Calculated properties

## Zr4C (space group Pm-3m)
HSE06 results
density of electronic states g(E) within roughly 0.4 eV on either side of the Fermi level: 0.908 states/eV per atom

## Hf2FeIr (space group Fm-3m)
LDA results
formation energy per atom: -0.65 eV/atom

## Cs2CaMgSb2 (space group P-4m2, #115)
HSE06 results
theoretical bandgap energy: 1.74 eV

## VCrSnC (space group P-3m1)
PET-OMat-S (machine-learned potential) results
compression modulus: 122 GPa

## AuIn (space group P63/mmc)
r²SCAN+D3(BJ)-ATM results
density of electronic states g(E) within roughly 0.4 eV on either side of the Fermi level: 0.395 states/eV per atom

## TiNbAl2 (space group P4/mmm, #123), 2 + 2 superlattice
r2SCAN results
remark: doubtful
VRH shear modulus G: 71.78 GPa
polycrystalline Poisson's ratio ν (Hill average): 0.276
speed of sound (longitudinal, polycrystalline): 6.853 km s⁻¹
polycrystalline shear wave velocity: 3.812 km s⁻¹
elastic Debye temperature θD: 497.8 K

## L21 Co2FeGa
PBEsol results
density: 9.044 g/cc
mean nearest-neighbor separation: 2.439 Å
a-axis lattice constant: 5.634 Å
avg. distance from Ga to its 8 NNs: 2.439 Å
measured: a = 5.737 Å (L2_1)

## Mg2Cd2CoCu3 (space group P4mm, #99), 1 + 1 superlattice
LDA results
MAE per atom (> 0 for easy axis): 0.008 meV atom⁻¹
K_MCA (> 0 for an easy axis): 0.091 MJ/m³
μ_orb of the most magnetic element: 0.086 μ_B
polycrystalline Poisson's ratio ν (Hill average): 0.350
speed of sound (longitudinal, polycrystalline): 4.530 km s⁻¹
polycrystalline shear wave velocity: 2.175 km s⁻¹

## Lu2NbVCo8 (space group P-4m2, #115), 1 + 1 superlattice
MACE-MPA-0 (machine-learned potential) results
VRH shear modulus G: 25.22 GPa
Young's modulus E in the Hill approximation: 70.62 GPa
polycrystalline Poisson's ratio ν (Hill average): 0.400
speed of sound (longitudinal, polycrystalline): 3.936 km s⁻¹
polycrystalline shear wave velocity: 1.606 km s⁻¹
elastic Debye temperature θD: 226.4 K

## Li2Au2Ni (space group Pmmn), 2 + 2 superlattice
PBEsol results
avg. distance from Li to its 12 NNs: 2.734 Å

## Co2ZrSi2 (space group I4/mmm, #139)
AM05 results
density of electronic states g(E) within roughly 0.4 eV on either side of the Fermi level: 0.596 states/eV per atom

## YPt2Ga2 (space group P4/nmm, #129)
r2SCAN results
formation energy per atom: -1.06 eV/atom